Calculated properties

When the O interstitial complexed with substitutional Au in Si (charge 0, spin 1/2, about Cs symmetry, nucleus: Si with 4 Si at 2.33 to 2.36 Å, 4.72 Å from the atom with the most spin, mean of 2 alike) is calculated with DD-PBE0 on HSE06 geometries (remark: the isotropic part lacks core polarization), the isotropic hyperfine constant a(²⁹Si) is -9.71 MHz and the axial component b of the ²⁹Si hyperfine tensor (A∥ = a + 2b) is -2.45 MHz.

We ran r2SCAN+rVV10 on a C atom (bonded to 2 C, and to Ti of the surface; one of 2 alike) of intact adsorbed 3-hexyne on bare TiN(100) (coverage 0.86 per nm²) (remark: a bond of the surface opens) and found that its lower end of the C–C bond-length range is 1.31 Å, its length of the longest carbon–carbon bond is 1.49 Å, its adsorbate–surface C–Ti bond length is 2.05 Å and its height h above the top non-H atom of the adsorbate-free slab is 2.3 Å.

When Nb(NtBu)(NEt2)3 adsorbed on bare Cu(111) (coverage 0.67 per nm², intact) is calculated with r2SCAN+rVV10, the E_def(surface) is 0.01 eV, the adsorbate distortion energy is 0.22 eV, the adsorbate-surface interaction energy E_int at the adsorbed geometry is -1.80 eV and the adsorption energy contribution from nonlocal vdW correlation is -1.15 eV.

When a substitutional Hf impurity at the Ga site in corundum-type Ga2O3 (charge +1, defect conc. 1E20 cm-3, w/o free-carrier scattering) is calculated with PBEsol (partly with r2SCAN force constants) + T-matrix and Boltzmann transport (remark: the same calculation in r2SCAN missed its lab check on dopants that give free carriers; the defect's scattering is probably a little low), the mode-averaged phonon-defect scattering rate at 1.5 THz with only the interatomic force constants (IFCs) perturbed is 0.37 ns⁻¹, the mode-averaged phonon-defect scattering rate at 2 THz with only the interatomic force constants (IFCs) perturbed is 1.4 ns⁻¹, the mode-averaged phonon-defect scattering rate at 3 THz with only the interatomic force constants (IFCs) perturbed is 15 ns⁻¹, the mode-averaged phonon-defect scattering rate at 4 THz with only the interatomic force constants (IFCs) perturbed is 48 ns⁻¹, the mode-averaged phonon-defect scattering rate at 6 THz with only the interatomic force constants (IFCs) perturbed is 25 ns⁻¹ and the mode-averaged phonon-defect scattering rate at 8 THz with only the interatomic force constants (IFCs) perturbed is 93 ns⁻¹.